Formula, Symmetry, Case, Method, Remark, Result
hexagonal Ba2Ga3Si, P6/mmm, "(11-20) biaxial strain, ε = -1%", LDA, -, computed band-gap energy 0.00 eV
rhombohedral BSe, R-3m, "(0001) biaxial strain, ε = -2%", MACE-MPA-0+D3(BJ) (machine-learned potential), doubtful: it relaxed to a cell whose proportions differ from the given one's by over 8%, V/N 17.7 Å^3/atom